Calculated properties

We ran r2SCAN, harmonic on cristobalite-type BO4P (I-4) (element: B) and found that its min ω_opt(Γ) (r2SCAN, < 0 if imaginary) is 239 cm⁻¹, its highest Γ-point phonon frequency without LO-TO splitting (r2SCAN) is 1128 cm⁻¹, its lowest cell-doubling phonon frequency (r2SCAN, negative if imaginary) is 99 cm⁻¹, its softest unstable phonon frequency calculated with the r2SCAN functional (negative, or 0 if there is none) is 0 cm⁻¹, its maximum phonon energy ħω_max (r²SCAN) is 1273 cm⁻¹ and its average phonon frequency ⟨ω⟩ calculated with r2SCAN is 650 cm⁻¹.
We ran r2SCAN, harmonic on Ti4GaC2 (Cmcm) and found that its min ω_opt(Γ) (r2SCAN, < 0 if imaginary) is 105 cm⁻¹, its highest Γ-point phonon frequency without LO-TO splitting (r2SCAN) is 631 cm⁻¹, its lowest cell-doubling phonon frequency (r2SCAN, negative if imaginary) is 64 cm⁻¹, its softest unstable phonon frequency calculated with the r2SCAN functional (negative, or 0 if there is none) is 0 cm⁻¹, its maximum phonon energy ħω_max (r²SCAN) is 631 cm⁻¹ and its average phonon frequency ⟨ω⟩ calculated with r2SCAN is 336 cm⁻¹.
When Ni4AlSi3 (Pm) is calculated with r2SCAN, harmonic, the min ω_opt(Γ) (r2SCAN, < 0 if imaginary) is 144 cm⁻¹, the highest Γ-point phonon frequency without LO-TO splitting (r2SCAN) is 429 cm⁻¹, the lowest cell-doubling phonon frequency (r2SCAN, negative if imaginary) is 57 cm⁻¹, the softest unstable phonon frequency calculated with the r2SCAN functional (negative, or 0 if there is none) is 0 cm⁻¹, the maximum phonon energy ħω_max (r²SCAN) is 429 cm⁻¹ and the average phonon frequency ⟨ω⟩ calculated with r2SCAN is 256 cm⁻¹.
When SbSc4Te3 (P6_3/mmc) (element: Te) is calculated with r2SCAN+rVV10, harmonic, the min ω_opt(Γ) (r2SCAN, < 0 if imaginary) is 41 cm⁻¹, the highest Γ-point phonon frequency without LO-TO splitting (r2SCAN) is 229 cm⁻¹, the lowest cell-doubling phonon frequency (r2SCAN, negative if imaginary) is 21 cm⁻¹, the softest unstable phonon frequency calculated with the r2SCAN functional (negative, or 0 if there is none) is 0 cm⁻¹, the maximum phonon energy ħω_max (r²SCAN) is 229 cm⁻¹ and the average phonon frequency ⟨ω⟩ calculated with r2SCAN is 150 cm⁻¹.
When CuGeLi (P-6m2) is calculated with r2SCAN, harmonic, the min ω_opt(Γ) (r2SCAN, < 0 if imaginary) is 87 cm⁻¹, the highest Γ-point phonon frequency without LO-TO splitting (r2SCAN) is 329 cm⁻¹, the lowest cell-doubling phonon frequency (r2SCAN, negative if imaginary) is 50 cm⁻¹, the softest unstable phonon frequency calculated with the r2SCAN functional (negative, or 0 if there is none) is 0 cm⁻¹, the maximum phonon energy ħω_max (r²SCAN) is 387 cm⁻¹ and the average phonon frequency ⟨ω⟩ calculated with r2SCAN is 197 cm⁻¹.
When GeO5SrZr (C2/c) (element: Sr) is calculated with r2SCAN, harmonic, the min ω_opt(Γ) (r2SCAN, < 0 if imaginary) is 51 cm⁻¹, the highest Γ-point phonon frequency without LO-TO splitting (r2SCAN) is 856 cm⁻¹, the lowest cell-doubling phonon frequency (r2SCAN, negative if imaginary) is 35 cm⁻¹, the softest unstable phonon frequency calculated with the r2SCAN functional (negative, or 0 if there is none) is 0 cm⁻¹, the maximum phonon energy ħω_max (r²SCAN) is 859 cm⁻¹ and the average phonon frequency ⟨ω⟩ calculated with r2SCAN is 353 cm⁻¹.
We ran r2SCAN, harmonic on CaIn2Pd (Cmcm) (element: In) and found that its min ω_opt(Γ) (r2SCAN, < 0 if imaginary) is 73 cm⁻¹, its highest Γ-point phonon frequency without LO-TO splitting (r2SCAN) is 191 cm⁻¹, its lowest cell-doubling phonon frequency (r2SCAN, negative if imaginary) is 43 cm⁻¹, its softest unstable phonon frequency calculated with the r2SCAN functional (negative, or 0 if there is none) is 0 cm⁻¹, its maximum phonon energy ħω_max (r²SCAN) is 196 cm⁻¹ and its average phonon frequency ⟨ω⟩ calculated with r2SCAN is 118 cm⁻¹.
When BNi6Si2 (P-62m) is calculated with r2SCAN, harmonic, the min ω_opt(Γ) (r2SCAN, < 0 if imaginary) is 161 cm⁻¹, the highest Γ-point phonon frequency without LO-TO splitting (r2SCAN) is 582 cm⁻¹, the lowest cell-doubling phonon frequency (r2SCAN, negative if imaginary) is -14 cm⁻¹, the softest unstable phonon frequency calculated with the r2SCAN functional (negative, or 0 if there is none) is -14 cm⁻¹ and the maximum phonon energy ħω_max (r²SCAN) is 651 cm⁻¹.
When Cs2MnTe2 (Ibam) is calculated with harmonic phonons (r2SCAN+rVV10, with PBEsol+U's Born charges), the min ω_opt(Γ) (r2SCAN, < 0 if imaginary) is 39 cm⁻¹, the highest Γ-point phonon frequency without LO-TO splitting (r2SCAN) is 193 cm⁻¹, the lowest cell-doubling phonon frequency (r2SCAN, negative if imaginary) is 5 cm⁻¹, the softest unstable phonon frequency calculated with the r2SCAN functional (negative, or 0 if there is none) is 0 cm⁻¹, the maximum phonon energy ħω_max (r²SCAN) is 197 cm⁻¹ and the average phonon frequency ⟨ω⟩ calculated with r2SCAN is 85 cm⁻¹.
We ran r2SCAN, harmonic on GeSr2 (Fm-3m) (element: Ge) and found that its min ω_opt(Γ) (r2SCAN, < 0 if imaginary) is 121 cm⁻¹, its highest Γ-point phonon frequency without LO-TO splitting (r2SCAN) is 124 cm⁻¹, its lowest cell-doubling phonon frequency (r2SCAN, negative if imaginary) is 39 cm⁻¹, its softest unstable phonon frequency calculated with the r2SCAN functional (negative, or 0 if there is none) is 0 cm⁻¹, its maximum phonon energy ħω_max (r²SCAN) is 162 cm⁻¹ and its average phonon frequency ⟨ω⟩ calculated with r2SCAN is 102 cm⁻¹.
When Ba3NaO21Ta3Ti5 (Cmc2_1) (element: Ti) is calculated with r2SCAN, harmonic, the min ω_opt(Γ) (r2SCAN, < 0 if imaginary) is 31 cm⁻¹, the highest Γ-point phonon frequency without LO-TO splitting (r2SCAN) is 913 cm⁻¹, the lowest cell-doubling phonon frequency (r2SCAN, negative if imaginary) is 39 cm⁻¹, the softest unstable phonon frequency calculated with the r2SCAN functional (negative, or 0 if there is none) is 0 cm⁻¹, the maximum phonon energy ħω_max (r²SCAN) is 913 cm⁻¹ and the average phonon frequency ⟨ω⟩ calculated with r2SCAN is 345 cm⁻¹.
When OTi2Zr (Cmmm) is calculated with r2SCAN, harmonic, the min ω_opt(Γ) (r2SCAN, < 0 if imaginary) is 177 cm⁻¹, the highest Γ-point phonon frequency without LO-TO splitting (r2SCAN) is 530 cm⁻¹, the lowest cell-doubling phonon frequency (r2SCAN, negative if imaginary) is 104 cm⁻¹, the softest unstable phonon frequency calculated with the r2SCAN functional (negative, or 0 if there is none) is 0 cm⁻¹, the maximum phonon energy ħω_max (r²SCAN) is 543 cm⁻¹ and the average phonon frequency ⟨ω⟩ calculated with r2SCAN is 274 cm⁻¹.
We ran r2SCAN, harmonic on ordered Sn0.75Si0.25O2 (P3_221) and found that its min ω_opt(Γ) (r2SCAN, < 0 if imaginary) is 18 cm⁻¹, its highest Γ-point phonon frequency without LO-TO splitting (r2SCAN) is 996 cm⁻¹, its lowest cell-doubling phonon frequency (r2SCAN, negative if imaginary) is -11 cm⁻¹, its softest unstable phonon frequency calculated with the r2SCAN functional (negative, or 0 if there is none) is -11 cm⁻¹ and its maximum phonon energy ħω_max (r²SCAN) is 1024 cm⁻¹.
When Si3Sr2Zn (Fmmm) is calculated with r2SCAN, harmonic, the min ω_opt(Γ) (r2SCAN, < 0 if imaginary) is 82 cm⁻¹, the highest Γ-point phonon frequency without LO-TO splitting (r2SCAN) is 435 cm⁻¹, the lowest cell-doubling phonon frequency (r2SCAN, negative if imaginary) is 58 cm⁻¹, the softest unstable phonon frequency calculated with the r2SCAN functional (negative, or 0 if there is none) is 0 cm⁻¹, the maximum phonon energy ħω_max (r²SCAN) is 435 cm⁻¹ and the average phonon frequency ⟨ω⟩ calculated with r2SCAN is 191 cm⁻¹.
We ran r2SCAN+rVV10, harmonic on Y2Ir2Sn (P4/mbm) (element: Sn) and found that its min ω_opt(Γ) (r2SCAN, < 0 if imaginary) is 46 cm⁻¹, its highest Γ-point phonon frequency without LO-TO splitting (r2SCAN) is 205 cm⁻¹, its lowest cell-doubling phonon frequency (r2SCAN, negative if imaginary) is -26 cm⁻¹, its softest unstable phonon frequency calculated with the r2SCAN functional (negative, or 0 if there is none) is -26 cm⁻¹ and its maximum phonon energy ħω_max (r²SCAN) is 205 cm⁻¹.
We ran harmonic phonons (r2SCAN, with PBEsol's Born charges) on BaCl5Gd (C2/c) and found that its min ω_opt(Γ) (r2SCAN, < 0 if imaginary) is 23 cm⁻¹, its highest Γ-point phonon frequency without LO-TO splitting (r2SCAN) is 261 cm⁻¹, its lowest cell-doubling phonon frequency (r2SCAN, negative if imaginary) is 8 cm⁻¹, its softest unstable phonon frequency calculated with the r2SCAN functional (negative, or 0 if there is none) is 0 cm⁻¹, its maximum phonon energy ħω_max (r²SCAN) is 280 cm⁻¹ and its average phonon frequency ⟨ω⟩ calculated with r2SCAN is 141 cm⁻¹.
We ran r2SCAN, harmonic on Mg2ScSn (P4/mmm) and found that its min ω_opt(Γ) (r2SCAN, < 0 if imaginary) is 143 cm⁻¹, its highest Γ-point phonon frequency without LO-TO splitting (r2SCAN) is 275 cm⁻¹, its lowest cell-doubling phonon frequency (r2SCAN, negative if imaginary) is 87 cm⁻¹, its softest unstable phonon frequency calculated with the r2SCAN functional (negative, or 0 if there is none) is 0 cm⁻¹, its maximum phonon energy ħω_max (r²SCAN) is 300 cm⁻¹ and its average phonon frequency ⟨ω⟩ calculated with r2SCAN is 178 cm⁻¹.
We ran r2SCAN, harmonic on Ag2MgSiSeS3 (Cm) and found that its min ω_opt(Γ) (r2SCAN, < 0 if imaginary) is 45 cm⁻¹, its highest Γ-point phonon frequency without LO-TO splitting (r2SCAN) is 498 cm⁻¹, its lowest cell-doubling phonon frequency (r2SCAN, negative if imaginary) is 24 cm⁻¹, its softest unstable phonon frequency calculated with the r2SCAN functional (negative, or 0 if there is none) is 0 cm⁻¹, its maximum phonon energy ħω_max (r²SCAN) is 532 cm⁻¹ and its average phonon frequency ⟨ω⟩ calculated with r2SCAN is 208 cm⁻¹.
We ran r2SCAN+rVV10, harmonic on SbSc2Te (R-3m) (element: Te) and found that its min ω_opt(Γ) (r2SCAN, < 0 if imaginary) is 118 cm⁻¹, its highest Γ-point phonon frequency without LO-TO splitting (r2SCAN) is 221 cm⁻¹, its lowest cell-doubling phonon frequency (r2SCAN, negative if imaginary) is 60 cm⁻¹, its softest unstable phonon frequency calculated with the r2SCAN functional (negative, or 0 if there is none) is 0 cm⁻¹, its maximum phonon energy ħω_max (r²SCAN) is 221 cm⁻¹ and its average phonon frequency ⟨ω⟩ calculated with r2SCAN is 144 cm⁻¹.
We ran r2SCAN+rVV10, harmonic on Mg3HgTe4 (P-43m) and found that its min ω_opt(Γ) (r2SCAN, < 0 if imaginary) is 31 cm⁻¹, its highest Γ-point phonon frequency without LO-TO splitting (r2SCAN) is 271 cm⁻¹, its lowest cell-doubling phonon frequency (r2SCAN, negative if imaginary) is 24 cm⁻¹, its softest unstable phonon frequency calculated with the r2SCAN functional (negative, or 0 if there is none) is 0 cm⁻¹, its maximum phonon energy ħω_max (r²SCAN) is 285 cm⁻¹ and its average phonon frequency ⟨ω⟩ calculated with r2SCAN is 141 cm⁻¹.
We ran r2SCAN+rVV10, harmonic on HgGaSbTe (R3m) and found that its min ω_opt(Γ) (r2SCAN, < 0 if imaginary) is 24 cm⁻¹, its highest Γ-point phonon frequency without LO-TO splitting (r2SCAN) is 212 cm⁻¹, its lowest cell-doubling phonon frequency (r2SCAN, negative if imaginary) is 11 cm⁻¹, its softest unstable phonon frequency calculated with the r2SCAN functional (negative, or 0 if there is none) is 0 cm⁻¹, its maximum phonon energy ħω_max (r²SCAN) is 213 cm⁻¹ and its average phonon frequency ⟨ω⟩ calculated with r2SCAN is 114 cm⁻¹.
We ran r2SCAN, harmonic on orthorhombic perovskite LaO3Tm and found that its min ω_opt(Γ) (r2SCAN, < 0 if imaginary) is 77 cm⁻¹, its highest Γ-point phonon frequency without LO-TO splitting (r2SCAN) is 636 cm⁻¹, its lowest cell-doubling phonon frequency (r2SCAN, negative if imaginary) is 37 cm⁻¹, its softest unstable phonon frequency calculated with the r2SCAN functional (negative, or 0 if there is none) is 0 cm⁻¹, its maximum phonon energy ħω_max (r²SCAN) is 636 cm⁻¹ and its average phonon frequency ⟨ω⟩ calculated with r2SCAN is 275 cm⁻¹.
When In2O5Sr2 (Pbcm) is calculated with r2SCAN, harmonic, the min ω_opt(Γ) (r2SCAN, < 0 if imaginary) is -20 cm⁻¹, the highest Γ-point phonon frequency without LO-TO splitting (r2SCAN) is 605 cm⁻¹, the lowest cell-doubling phonon frequency (r2SCAN, negative if imaginary) is -19 cm⁻¹, the softest unstable phonon frequency calculated with the r2SCAN functional (negative, or 0 if there is none) is -20 cm⁻¹ and the maximum phonon energy ħω_max (r²SCAN) is 624 cm⁻¹.
We ran r2SCAN, harmonic on VBO4 (I-4) and found that its min ω_opt(Γ) (r2SCAN, < 0 if imaginary) is 117 cm⁻¹, its highest Γ-point phonon frequency without LO-TO splitting (r2SCAN) is 1068 cm⁻¹, its lowest cell-doubling phonon frequency (r2SCAN, negative if imaginary) is -14 cm⁻¹ and its maximum phonon energy ħω_max (r²SCAN) is 1130 cm⁻¹.